First-principles data

compound & symmetry & functional & electronic density of states at the Fermi level N(E$_{F}$) [per eV per atom] \\
\hline
cubic CrMnAs & F-43m & r2SCAN & 0.42 \\